Formula; Space group; Case; Functional; Remark; Result
ordered CdS0.4Se0.6; I-4m2; V(Cd)^0 (next to 4 S), 30 atoms/cell; HSE06; -; "calculated widest gap near the Fermi level 1.782 eV; calculated gap between filled and empty levels 0.000 eV"
NbWSe3Te; P3m1; V(Se)^0 (site 2 of 6), 48 atoms/cell; r2SCAN+rVV10; -; "mean outward shift of the defect site's first shell of neighbours -0.049 Å; largest shift of a host atom 0.073 Å"
ordered In0.75Ga0.25As0.75Sb0.25; Amm2; V(In)^0 (next to 4 As), relative to the pure elements, supercell of 32 atoms; vdW-DF3-opt2; doubtful: it includes the strain energy of another functional's geometry; formation energy 3.00 eV
tantalum niobium copper silicide TaNb4Cu4Si4; I4/m; Ag(Cu), 1 out of 8; SevenNet-l3i5 (machine-learned potential); -; substitution energy 0.77 eV
lanthanum iridium palladium telluride La4IrPdTe2; P2/m; C(i)^0, 32 atoms/cell; HSEsol; -; density of states within about 0.4 eV of the Fermi level 0.456 states/eV per atom
W4Ir5Zn; P4/mmm; -; r2SCAN; -; "lattice constant a 2.780 Å; lattice constant c 18.94 Å; density 19.99 g/cm³; mean distance to the nearest neighbour 2.713 Å; shortest distance between two atoms 2.665 Å"
Au8In; C2/m; (100) surface, 12.9 Å film; HSE06; -; work function 4.78 eV
In7P4AsSb2; Cm; N(P) (site 2 of 4), 1 out of 12; optPBE-vdW; -; calculated gap between filled and empty levels 0.000 eV